a-InGaZnO₄ slab with a surface OH concentration of 6.9 per nm², reaction O-H* + GaCl3 → O-GaCl2* + HCl (first ligand exchange), computational cell spanning 1.16 nm^2 by transition-state theory on HSE06-D3(BJ)//r²SCAN+rVV10 (remark: r2SCAN+rVV10 missed its lab check on barriers; one patch of a glass that a learned potential made; the products lie above the transition state) → log10 k for the surface reaction of the adsorbed reactant (k in s⁻¹, 100 °C) -2.9, log10 k for the surface reaction of the adsorbed reactant (k in s⁻¹, 200 °C) 0.4, log10 k for the surface reaction of the adsorbed reactant (k in s⁻¹, 300 °C) 2.5, log10 k for the surface reaction of the adsorbed reactant (k in s⁻¹, 400 °C) 4.0
the reaction SiH3N(CH3)2* → SiH2N(CH3)2* + H* on Si-terminated tetragonal WSi2(112) precovered with 6.4 Br per nm², 1.24 nm² cell by RPBE//rev-vdW-DF2 (remark: the layer has a lower arrangement that the search missed; the surface itself rearranges; the layer rearranges into a higher form than its reference, and a lower one may exist; DFT didn't follow the whole path) → ETS − E(gas-phase reactant) 2.74 eV
CdTe, Pb substitutional on Cd, N↑ − N↓ equivalent to 0 μB at q = +2 and 1 μB at q = +1 by DFT (r2SCAN) (remark: one charge would lose its carrier to a band; from an extrapolated curve; such barriers missed their lab check, and real ones can be far lower) → electron capture barrier Eb (classical, CCD, initial charge state q = +2) 1.03 eV
Ga in place of one Ti atom 0.2 Å below the Si/Ti-terminated Ti5Si3(0001) surface by rev-vdW-DF2 → z(Ga) − z(top atoms of clean surface) -0.25 angstrom, displacement Δr of Ga from its nominal lattice site 0.33 angstrom, d_min(Ga–Si) 2.68 angstrom, d_min(Ga–Ti) 2.80 angstrom, atoms-in-molecules (AIM) charge of gallium -0.31 e, maximum atomic displacement d_max in the host 0.27 angstrom
an extra Ar atom in amorphous Ru50Ta50, mean over cells, at the most stable site by DFT (r2SCAN) (remark: a most stable site has a host atom moved to another place, and a lower one may have been missed; a learned potential made the glass) → distance from Ar to the nearest host atom 2.49 angstrom, Ar coordination number 6
La-doped rocksalt Zn₀.₆₇Mg₀.₃₃O with La on 4.17% of cation sites and charge-compensating cation vacancies on 2.08%, fully relaxed, single Zn₂₉Mg₁₆La₂O₄₈ SQS by r²SCAN+rVV10 → effective coordination number of O 5.6, average bond length of O 2.125 angstrom
(0001) face of beta-Si₃N₄ carrying 6.0 NH₂ and 6.0 NH groups per square nanometer, etch step (*N)2(*NH)Ti(NH2) + HF(g) → (*N)2(*NH)TiF + NH3(g) (HF replacing NH2; Ti in place of the reacting Si atom), lateral cell size: 1.50 nm² by HSE06-D3(BJ)//r²SCAN+rVV10 → computed pre-reaction bandgap of the thin slab with surface states 4.12 eV, slab HOMO energy vs. vacuum before the reaction step -4.87 eV, E_LUMO − E_vac of the slab before reaction -0.75 eV, computed HOMO–LUMO gap of the thin slab after the step (including surface states, any gaseous product removed) 4.07 eV, vacuum-referenced energy of the slab's highest occupied state after reaction and desorption of any volatile product -5.12 eV, lowest unoccupied energy level of the slab relative to vacuum after the reaction step and removal of any gaseous product -1.05 eV
α-cristobalite SiO₂(101) with a single-silanol density of 4.9 nm⁻², band of the O-H stretch of weakly hydrogen-bonded OH bonded to Si (the lower in wavenumber of 2 such; 2 modes per cell) at the reacting site before the step O-HfCl3* + Me2NNH2 → O-HfCl2(NHNMe2)* + HCl (earlier: HfCl4 binds at O-H and loses Cl as HCl), slab model with a cell area of 1.6 nm² by r²SCAN+rVV10 (remark: not checked against measurements) → per-cell infrared absorption intensity for light polarized normal to the surface 42 km/mol
GaN, Mn-As pair (Mn_{Ga}–As_{N}), charge 0, spin 2, about C3v symmetry, nucleus: N with 4 Ga at 1.99 to 2.01 Å, 2.54 Å from the atom with the most spin by r²SCAN on HSE06 geometries (remark: in a test radical the isotropic part was over 25% off the all-electron value) → isotropic hyperfine parameter A_iso of ¹⁴N 1.67 MHz, dipolar hyperfine coupling T of ¹⁴N (A∥ = A_iso + 2T) 0.20 MHz
TiN(111), with a full layer of NH in the places of the next N, surface N atom (bonded to 3 Ti, and to Al of the adsorbate; 0.1 Å above the adsorbate-free surface's top heavy atom) beside intact adsorbed AlCl3, coverage 1.08 per nm² by r²SCAN on r²SCAN+rVV10 geometries (remark: an idealized termination; a bond of the surface opens) → atoms-in-molecules (AIM) charge on N in the ground state -1.77 e, Bader charge on N in the core-hole state, including the charge of the hole -1.49 e
ZrF* → Zr* + F* on Al-terminated D0₂₃-ZrAl₃(110) by rev-vdW-DF2 (remark: this method missed its lab check) → transition-state energy relative to the adsorbed reactant 1.42 eV
RuCp2 on bare Ir(111), adsorbed without dissociation, 0.98/nm² by r²SCAN+rVV10 (remark: partly dissociated, with a bond stretched by over 18%; at best metastable, as a reacted form is lower in r2SCAN+rVV10) → net Bader charge of the adsorbate 0.16 e
HfO₂:Ba (Pca2₁, 6.25% cation-site substitution, 3.12% of O sites vacant for charge balance), in-plane lattice fixed to the polar phase's (001) plane at 0% biaxial strain, most stable orientation of this phase, one Hf₃₀Ba₂O₆₂ special quasirandom structure by r²SCAN+rVV10 → effective coordination number of Ba 6.7, average bond length of Ba 2.600 angstrom, effective coordination number of Hf 6.5, average bond length of Hf 2.125 angstrom, effective coordination number of O 3.2, average bond length of O 2.126 angstrom
BAs (F-43m) with Zn on 3.12% of the B sites (1.1×10²¹ cm⁻³), periodic array of neutral dopants, at the undoped r2SCAN lattice, no spin-orbit coupling by HSE06 on r²SCAN geometries (remark: not checked against measurements) → M_rms·V_cell for dopant scattering of holes (q = 0.66 Å⁻¹, states 0.48 eV from Ev) 120 eV Å³
amorphous indium-zinc oxide (2:1 In:Zn), O atom (bonded to 1 In and 3 Zn; 3.56 Å from the defect) at interstitial H (charge -1; as H on metal; nearest metals Zn at 1.7 Å, In at 1.9 Å, Zn at 2.8 Å, Zn at 3.0 Å and Zn at 3.4 Å) by HSE06 on r²SCAN geometries (remark: such values missed their lab check; a learned potential made the glass; usually not the lowest form at this charge; includes a lasting rearrangement of the glass) → C_Q (e²qQ/h) of ¹⁷O 3.34 MHz
wurtzite Al₀.₇₅Sc₀.₂₅N alloyed with Mg and Si at 2.08% and 2.08% of the cation sites, respectively, zero stress, one Al₃₄Sc₁₂SiMgN₄₈ SQS supercell, best unconstrained minimum-energy path found for switching 48 f.u. by r²SCAN+rVV10 → VTS per cation 22.78 Å³, c/a (TS) 1.550, computed bandgap energy (at the transition state) 3.36 eV
H-terminated Ge(110) (one H per surface Ge atom), etch step Cl2(g) → Cl (on a further Ge) + Cl (on the site's own Ge), with the surface's Ge-Ge and Ge-Ge parted, and Ge-H formed (the first reaction of Cl2 near the Ge-Ge chain bond of (*Ge)(*GeH)2GeH), lateral cell size: 1.36 nm² by transition-state theory on RPBE//r²SCAN+rVV10 (remark: r2SCAN+rVV10 missed its lab check on barriers; a lower path may exist; another bond may react more easily) → log₁₀ of the barrier-crossing rate (s⁻¹ per free site) from the gas phase at 25 °C and 1 Torr -8.2, log₁₀ of the barrier-crossing rate (s⁻¹ per free site) from the gas phase at 250 °C and 1 Torr -3.1, log₁₀ of the barrier-crossing rate (s⁻¹ per free site) from the gas phase at 600 °C and 1 Torr -0.3
ZrN in Fm-3m, O at an interstitial site, O at its preferred site, with 4 Zr and 4 N in its coordination shell by DFT (r2SCAN) (remark: rough, from a coarse k-mesh) → relaxation volume ΔV_rel 11.1 Å³
the reaction AlF3* → AlF2* + F* on Al-terminated NiAl(100) by r²SCAN+rVV10//rev-vdW-DF2 (remark: this method puts whole depositions too far uphill) → ΔE of reaction with adsorbates at infinite separation 0.23 eV
clean (010) surface of β-Ga₂O₃, C atom (bonded to H and 2 O, and to O of the surface) of intact adsorbed HCOOH, θ = 0.73 nm⁻² by r²SCAN ΔSCF on r²SCAN+rVV10 geometries (remark: not checked against measurements; the surface is metastable, as it has a lower form; at best metastable, as a reacted form is lower; a bond of the surface opens) → C 1s core-level shift relative to C bonded to H and 2 O in gas-phase HCOOH -0.95 eV, initial-state C 1s core-level shift vs. C bonded to H and 2 O in gas-phase HCOOH 1.25 eV, screening-induced part of the C 1s core-level shift relative to the C bonded to H and 2 O in free HCOOH molecules -2.20 eV
IrO₂ in P4₂/mnm, Mn substitutional on Ir by DFT (r2SCAN) (remark: not checked against measurements) → solution energy of Mn relative to bulk Mn and bulk Ir -2.93 eV
an extra W atom in amorphous SiOₓ with x = 1.5, Fermi level at mid-gap by DD-PBE0 on r²SCAN geometries (remark: not checked against measurements; the glass is a bond-switching model; no lower charge was tried) → equilibrium charge state 0.00 e
BP (F-43m) with Si on 6.25% of the B sites (2.7×10²¹ cm⁻³), periodic array of neutral dopants, at the undoped r2SCAN lattice, no spin-orbit coupling by HSE06 on r²SCAN geometries (remark: this method missed its lab check) → electron optical effective mass 0.429 mₑ, bare plasma energy 2.93 eV
elementary reaction MoOCl₄* → MoCl₄* + O* on Si-terminated MoSi₂(112) (tetragonal phase) at a preadsorbed Si coverage of 16.9 nm⁻², periodic surface cell of 1.24 square nanometres by optB88-vdW//rev-vdW-DF2 (remark: this method puts whole depositions too far uphill; the surface itself rearranges; the layer rearranges into a lower form than its reference; the layer has a lower arrangement that the search missed) → ΔE of reaction with adsorbates at infinite separation -1.49 eV
homogeneous gas reaction in which RhCl₃ oxidatively adds CH₃CH₂I to afford Rh(C₂H₅)Cl₃I by PBE0-D3(BJ)//ωB97X-D3(BJ) (remark: the same calculation in ωB97M-V missed its lab check on transition metals' reaction enthalpies; a ground state's spin is unsure; a species has a lower, rearranged form) → molar reaction enthalpy ΔrH at T = 298 K -58.5 kJ/mol
step HF* → F* + H* on the Si-terminated Mo₃Si(110) surface with a F precoverage of 8.9 nm⁻², periodic surface cell of 1.35 square nanometres by harmonic transition-state theory on optB88-vdW//rev-vdW-DF2 (remark: the same calculation in rev-vdW-DF2 missed its lab check on clean surfaces' barriers; the surface itself rearranges; any barrier to entering the layer is left out) → log10(sr) at 300 °C, with sr the reactive sticking coefficient without blocking by the layer -2.2
a bilayer of WSSe (S-W-Se from the bottom) on WSSe (Se-W-S from the bottom) in AbA AbA stacking, at -4% biaxial strain, sites lettered from the bottom, anions in capitals by DFT (LDA) (remark: not checked against measurements) → E − E(AbA BcB) 59.78 meV per unit cell, interlayer distance between facing atomic planes 3.667 angstrom
amorphous In-Ga oxide (In:Ga = 2:1), Ga atom (bonded to 4 O; to 5 O without the defect; 2.29 Å from the defect) at an O vacancy (charge 0; the missing O was bonded to 3 In and 1 Ga; nearest metals In at 2.0 Å, In at 2.1 Å, In at 2.1 Å, Ga at 2.3 Å and Ga at 4.0 Å) by HSE06 on r²SCAN geometries (remark: such values missed their lab check; a learned potential made the glass; it may ionize in a larger cell) → nuclear quadrupole coupling constant C_Q of ⁷¹Ga 20.2 MHz
amorphous In-Ga-Zn oxide (In:Ga:Zn = 10:1:1), O atom (neighbours Ga at 1.85 Å (which has 4 O), Zn at 2.07 Å (5 O), In at 2.12 Å (4 O); 3.01 Å from the defect) at an O vacancy (charge 0; the missing O was bonded to 3 In and 1 Ga; nearest metals Ga at 1.7 Å, In at 1.9 Å, In at 2.4 Å, In at 2.9 Å and In at 3.5 Å) by r²SCAN ΔSCF (remark: not checked against measurements; a learned potential made the glass) → O 1s core-level shift (CLS) from the mean O binding energy in the pristine film 0.46 eV
In segregated at the Σ5 (310)[001] symmetric tilt grain boundary in fcc Rh, solute concentration at the boundary of 1 atom/0.91 nm² by RPBE (remark: only its sign in r2SCAN was checked against measurements) → free-surface minus interface segregation energy per solute atom (Rice-Wang, negative = embrittling), with the solute at its as-cleaved surface site -0.57 eV
OsSi in Pm-3m, substrate-free layer, 0.42 nm thick, parallel to the (110) plane, 2-atomic-layer film with current flowing along [1-10] at 300 K by RPBE on rescaled r²SCAN geometries (remark: not checked against measurements) → Sharvin conductance per unit width with EF shifted by -0.2 eV 6.32 G₀/nm, Sharvin conductance per unit width with EF shifted by -0.1 eV 6.33 G₀/nm, Sharvin conductance per unit width with EF shifted by +0.1 eV 7.39 G₀/nm, Sharvin conductance per unit width with EF shifted by +0.2 eV 6.95 G₀/nm
clean monoclinic HfO₂(-111) surface, surface Hf atom (bonded to 6 O, and to Si of the adsorbate; 1.1 Å below the adsorbate-free surface's top heavy atom) beside the adsorbed product of the step SiCl3* → SiCl2* + Cl* (earlier: Si2Cl6 dissociates at its bond to SiCl3; SiCl3 = trichlorosilyl), θ = 0.76 nm⁻² by PBEsol ΔSCF on r²SCAN+rVV10 geometries (remark: its lab check passed, but had no case like this; the product may have lower forms; less sure for a transition metal in a compound) → ΔEB(Hf 4f7/2) relative to the substrate line 0.00 eV